Task: estimate the optB88-vdW result for La$_{4}$CrWO$_{12}$ in #38 (remark: doubtful: it includes the strain energy of another functional's geometry).
Answer: ΔE$_{mix}$ vs. I-42m La$_{2}$CrO$_{6}$ and I-42m La$_{2}$WO$_{6}$ 6.270 meV atom⁻¹